DFT results

With DFT (PBEsol), we obtain for BaCaGa4O8 in Imm2 (ε_biax = +2% in the (001) plane, all other strains zero) an average nearest-neighbor distance of 1.957 angstrom, a shortest Ga nearest-neighbour distance of 1.855 angstrom and a maximum distance from Ga to its first-shell neighbors of 1.862 angstrom. Calculations on Sc4InAlN6 in Cm (+5.4% shear strain between [100] and [010]) with DFT (PBEsol) yield an average nearest-neighbor distance of 2.131 angstrom, a shortest In nearest-neighbour distance of 2.189 angstrom and a maximum distance from In to its first-shell neighbors of 2.379 angstrom. With DFT-LDA, we obtain for TaVF in Cm (ε_biax = +3% in the (001) plane, all other strains zero) an average nearest-neighbor distance of 2.140 angstrom, a shortest V nearest-neighbour distance of 2.035 angstrom and a maximum distance from V to its first-shell neighbors of 2.212 angstrom. Calculations on Co2PtNiSi4 in Pm (sheared by +6.75% between the [100] and [010] axes) with DFT (PBE) yield an average nearest-neighbor distance of 2.285 angstrom, a shortest Pt nearest-neighbour distance of 2.398 angstrom and a maximum distance from Pt to its first-shell neighbors of 2.868 angstrom. Calculations on YScO3 in R-3c (same cell size and shape as YLuO3) with DFT (PBEsol) yield an average nearest-neighbor distance of 2.173 angstrom and a Sc-site bond length averaged over the 6 nearest neighbours of 2.162 angstrom. With DFT (PBE), we obtain for TeMoO6 in P4mm (on the lattice of WMoO6) (remark: doubtful) an average nearest-neighbor distance of 1.858 angstrom and a Te-site bond length averaged over the 5 nearest neighbours of 1.920 angstrom. Calculations on ordered W0.75Mo0.25S2 in P-6m2 (ε_biax = +2.25% in the (0001) plane, all other strains zero) with PBE+D3(BJ) yield an average nearest-neighbor distance of 2.421 angstrom, a shortest Mo nearest-neighbour distance of 2.417 angstrom and a maximum distance from Mo to its first-shell neighbors of 2.417 angstrom. With DFT (PBEsol), we obtain for Hf3Si3N8 in P-6 (on the lattice of Ge3Si3N8) an average nearest-neighbor distance of 1.784 angstrom and a Hf-site bond length averaged over the 4 nearest neighbours of 2.017 angstrom. Calculations on TaMo2 in I4/mmm (same cell size and shape as WMo2) with DFT (PBE) yield an average nearest-neighbor distance of 2.726 angstrom and a Ta-site bond length averaged over the 8 nearest neighbours of 2.766 angstrom. With DFT (PBEsol), we obtain for HgSe in P63mc (on the lattice of HgS) an average nearest-neighbor distance of 2.549 angstrom and a Se-site bond length averaged over the 4 nearest neighbours of 2.550 angstrom. Calculations on Li9Si4 in P6_3/mmc (same cell size and shape as Li9Ge4) with DFT (PBE) yield an average nearest-neighbor distance of 2.573 angstrom and a mean first-shell distance at the Si site of 2.847 angstrom. Calculations on Ga2NAs in R3m (+0.75% shear strain between [11-20] and [0001]) with DFT (PBE) yield an average nearest-neighbor distance of 2.115 angstrom, a shortest As nearest-neighbour distance of 2.366 angstrom and a maximum distance from As to its first-shell neighbors of 2.485 angstrom. Calculations on CoAg in Pmm2 (on the lattice of CoCu) with DFT (PBEsol) yield an average nearest-neighbor distance of 2.382 angstrom and an Ag-site bond length averaged over the 12 nearest neighbours of 2.502 angstrom. Calculations on Ga5AlP3As3 in Cm (ε = +2% along [100], all other strain components zero) with DFT (PBEsol) yield an average nearest-neighbor distance of 2.398 angstrom, a shortest Ga nearest-neighbour distance of 2.378 angstrom and a maximum distance from Ga to its first-shell neighbors of 2.471 angstrom. Calculations on RuRh in C2 (ε_biax = +1% in the (010) plane, all other strains zero) with r2SCAN meta-GGA yield an average nearest-neighbor distance of 2.672 angstrom, a shortest Ru nearest-neighbour distance of 2.669 angstrom and a maximum distance from Ru to its first-shell neighbors of 2.743 angstrom. With DFT (PBE), we obtain for NiCuAl2 in Cm (same cell size and shape as AgCuAl2) an average nearest-neighbor distance of 2.593 angstrom and a Ni-site bond length averaged over the 12 nearest neighbours of 2.789 angstrom. Calculations on ZnGeN2 in R3m (sheared by +0.75% between the [11-20] and [1-100] axes) with DFT (PBE) yield an average nearest-neighbor distance of 1.891 angstrom, a shortest Zn nearest-neighbour distance of 1.984 angstrom and a maximum distance from Zn to its first-shell neighbors of 2.120 angstrom. Calculations on RuSi in P2_13 (same cell size and shape as NiSi) with DFT (PBE) yield an average nearest-neighbor distance of 2.328 angstrom and a Ru-site bond length averaged over the 7 nearest neighbours of 2.424 angstrom. With r2SCAN meta-GGA, we obtain for α-Bi2O3 (ε_biax = +3% in the (010) plane, all other strains zero) an average nearest-neighbor distance of 2.152 angstrom, a shortest O nearest-neighbour distance of 2.131 angstrom and a maximum distance from O to its first-shell neighbors of 2.733 angstrom. Calculations on PbSiGe2 in P3m1 (same cell size and shape as SnSiGe2) with DFT (PBEsol) yield an average nearest-neighbor distance of 2.455 angstrom and a Pb-site bond length averaged over the 4 nearest neighbours of 2.611 angstrom. Calculations on Al3As2Sb in P3m1 with DFT (PBEsol) (remark: doubtful) yield an average nearest-neighbor distance of 2.493 angstrom and a lattice constant c of 10.14 angstrom. With DFT (PBEsol), we obtain for PbSnO2Te in I4mm (same cell size and shape as PbSnO2Se) an average nearest-neighbor distance of 2.384 angstrom and a Te-site bond length averaged over the 12 nearest neighbours of 3.310 angstrom. Calculations on HfZrTi2Nb2N6 in P3m1 (ε_biax = +2.4% in the (0001) plane, all other strains zero) with DFT (PBEsol) yield an average nearest-neighbor distance of 2.203 angstrom, a shortest Ti nearest-neighbour distance of 2.140 angstrom and a maximum distance from Ti to its first-shell neighbors of 2.232 angstrom. Calculations on PbSbAsO6 in P-31c (ε_biax = +2.4% in the (0001) plane, all other strains zero) with DFT (PBEsol) yield an average nearest-neighbor distance of 1.982 angstrom, a shortest Sb nearest-neighbour distance of 2.029 angstrom and a maximum distance from Sb to its first-shell neighbors of 2.029 angstrom. With DFT (PBE), we obtain for a sheet of WMo2ReSe8 (on the lattice of WMo2ReS8) an average nearest-neighbor distance of 2.518 angstrom, a thickness t measured between outermost atomic centres of 3.547 angstrom and a Se-site bond length averaged over the 3 nearest neighbours of 2.529 angstrom. With DFT (PBEsol), we obtain for Ca2HfRuO6 in C2/m (same cell size and shape as Sr2HfRuO6) an average nearest-neighbor distance of 2.099 angstrom and a Ca-site bond length averaged over the 12 nearest neighbours of 2.839 angstrom. Calculations on HfMoCN in Pm (ε_biax = +1.5% in the (001) plane, all other strains zero) with DFT (PBEsol) yield an average nearest-neighbor distance of 2.096 angstrom, a shortest Hf nearest-neighbour distance of 2.100 angstrom and a maximum distance from Hf to its first-shell neighbors of 2.306 angstrom. With DFT (PBE), we obtain for ordered Sn0.75Ge0.25O2 in Cmmm (ε = -3% along [001], all other strain components zero) an average nearest-neighbor distance of 1.971 angstrom, a shortest Sn nearest-neighbour distance of 2.037 angstrom and a maximum distance from Sn to its first-shell neighbors of 2.096 angstrom. Calculations on WC-type TaN (ε = +3.6% along [0001], all other strain components zero) with DFT (PBE) yield an average nearest-neighbor distance of 2.270 angstrom, a shortest Ta nearest-neighbour distance of 2.270 angstrom and a maximum distance from Ta to its first-shell neighbors of 2.270 angstrom. Calculations on ordered GaTe0.5Se0.5 in P3m1 (ε_biax = +2.4% in the (0001) plane, all other strains zero) with PBE+D3(BJ) yield an average nearest-neighbor distance of 2.538 angstrom, a shortest Ga nearest-neighbour distance of 2.452 angstrom and a maximum distance from Ga to its first-shell neighbors of 2.669 angstrom. Calculations on an ultrathin sheet of Hf4S3Te3Se2 (in-plane ε_xx = ε_yy = +1%) with DFT (PBE) yield an average nearest-neighbor distance of 2.658 angstrom, a thickness t measured between outermost atomic centres of 3.890 angstrom, a shortest Te nearest-neighbour distance of 2.890 angstrom and a maximum distance from Te to its first-shell neighbors of 2.934 angstrom. With DFT (PBEsol), we obtain for rocksalt LaN (ε_biax = +3% in the (001) plane, all other strains zero) an average nearest-neighbor distance of 2.626 angstrom, a shortest La nearest-neighbour distance of 2.626 angstrom and a maximum distance from La to its first-shell neighbors of 2.704 angstrom.